Calculated properties

Calculations on a N atom occupying an O lattice site (next to 1 Fe) in Sr4FeSbO8 (space group Cmmm) (1 in 16) with PBEsol+DMFT (remark: not the ground state) yield a largest persistent d-electron local moment in the paramagnet of 4.681 Bohr magnetons and an instantaneous d-shell moment (maximum over sites) of 4.712 Bohr magnetons.

With PBEsol+DMFT, we obtain for a Mo atom occupying a Zr lattice site in Zr2V3Al (space group R-3m) (12.5% Mo) a largest persistent d-electron local moment in the paramagnet of 0.528 Bohr magnetons and an instantaneous d-shell moment (maximum over sites) of 2.001 Bohr magnetons.